DFT results

Formula	Symmetry	System	Theory	Remark	Total magnetic moment per atom [μ_B/atom]	measured
FeSe	P6$_{3}$mc, hexagonal	(10-10)-oriented surface, film thickness 6.8 Å	DFT-PBE	not the ground state	0.85	-
SrRuO3	Pnma	-	DFT-PBE	-	0.40	saturation moment per atom = 0.32 μB (GdFeO3-type orthorhombic perovskite, approximate)
FeNi$_{4}$	Immm, orthorhombic	(0 0 1)-oriented surface, film thickness 6.1 Å	DFT (LDA)	-	1.01	-
B2 FeCo	Pm-3m	(110) surface, 16.1 Å film	DFT-PBE	-	2.27	-
CoPd	-	(001)-cut slab, approx. thickness: 9 Å, orientation: {311} (parent cubic basis), substitution: Rh for outermost Pd	DFT-PBEsol	-	1.29	-
CoRhAl$_{2}$	P4/mmm, tetragonal	(1 1 0)-oriented surface, film thickness 6.2 Å	optB88-vdW	-	0.04	-
Mn$_{3}$FeCo$_{4}$B$_{4}$	Amm2, orthorhombic	-	DFT-PBE	-	0.77	-
PtCoO$_{2}$ delafossite	-	(11-20)-oriented surface, film thickness 8.4 Å	DFT (LDA)	-	0.16	-
Ru$_{2}$Co$_{2}$Pt$_{3}$Ge$_{2}$Si$_{2}$	P3m1, trigonal	-	MS2	-	0.25	-
CoAl	P6$_{3}$/mmc, hexagonal	(10-10)-oriented surface, film thickness 9.3 Å	DFT-PBEsol	doubtful: the cells may differ in a second way, such as a distortion that only some of them made, so their differences needn't come from the stated change	0.24	-
Co$_{2}$PtNi$_{2}$	R3m, rhombohedral	(11-20)-oriented surface, film thickness 3.9 Å	DFT-PBE	-	1.13	-
B2 FeRh	Pm-3m, cubic	(1 1 0)-oriented surface, film thickness 4.3 Å	optB88-vdW	-	2.14	-